{"formula": "K2NiF4-type Sr2HfO4", "case": "substitutional F impurity at the O site (F_O), site 4e at 0 0 0.16", "xc": "HSE06", "remark": "The perfect crystal gains by a distortion that a defect or a carrier set off in another calculation, so it is probably unstable at 0 K, and these numbers are for the undistorted form", "transition level (+/-) above E_v [eV]": 4.66, "transition level (+/-) below E_c [eV]": 0.60}